Compound	Case	Functional	Remark	Bader atomic charge of the Al atom taking part in the reaction, at the transition state [e]	Bader atomic charge of the O atom taking part in the reaction, at the transition state [e]	Bader atomic charge of the Si atom taking part in the reaction, at the transition state [e]	Bader atomic charge of the Cl atom taking part in the reaction, at the transition state [e]
amorphous Al2O3 with 7.2 OH per nm²	reaction SiHCl3 → SiHCl2* + Cl*, 1.11 nm² cell	r2SCAN+rVV10	one patch of a glass that a learned potential made; other bonds change too; the slab has a lower form	2.60	-1.52	3.01	-0.76